DFT results

K₂Pa₂Se₅ (#64) | r²SCAN+rVV10 | Pa atomic magnetic moment μ(Pa) 0.87 μ_B
Cr₂VW (#225) | DFT (r2SCAN) | V atomic magnetic moment μ(V) -1.03 μ_B | W atomic magnetic moment μ(W) -0.39 μ_B | Cr atomic magnetic moment μ(Cr) 1.13 μ_B
F₆PaPb (#225) | DFT (r2SCAN) | Pa atomic magnetic moment μ(Pa) 0.80 μ_B
Ti6WCo5 (Immm) | DFT (r2SCAN) | W atomic magnetic moment μ(W) 0.05 μ_B
F₇IrK₃ (#8) | DFT (r2SCAN) | Ir atomic magnetic moment μ(Ir) 0.51 μ_B
Os₂PuSi₂ (#139) | DFT (r2SCAN) | Pu atomic magnetic moment μ(Pu) 4.96 μ_B
MnPt₁₂Zn₃ (#123) | DFT (r2SCAN) | Mn atomic magnetic moment μ(Mn) 4.02 μ_B
AlFe₅ (#123) | DFT (r2SCAN) | Al atomic magnetic moment μ(Al) -0.13 μ_B
C26H24CuF2N4O8 (P-1) | r²SCAN+rVV10 | Cu atomic magnetic moment μ(Cu) 0.66 μ_B
I₈Na₃PuTl₃ (#166) | r²SCAN+U | Pu atomic magnetic moment μ(Pu) 5.68 μ_B
Be₅Co (#216) | DFT (r2SCAN) | Co atomic magnetic moment μ(Co) 0.13 μ_B
Ti2TaW (Imma) | DFT (r2SCAN) | W atomic magnetic moment μ(W) -0.03 μ_B
C₂₄H₃₆CoN₂O₈ (#1) | r²SCAN+rVV10 | Co atomic magnetic moment μ(Co) 2.53 μ_B
CoFe₂Rh (#123) | DFT (r2SCAN) | Fe atomic magnetic moment μ(Fe) 3.26 μ_B | Co atomic magnetic moment μ(Co) 1.99 μ_B | Rh atomic magnetic moment μ(Rh) 1.01 μ_B
BaCa₂MgRh (#123) | DFT (r2SCAN) | Ba atomic magnetic moment μ(Ba) 0.15 μ_B | Rh atomic magnetic moment μ(Rh) 0.08 μ_B
Br₅LiPu (#15) | r²SCAN+U | Pu atomic magnetic moment μ(Pu) 4.05 μ_B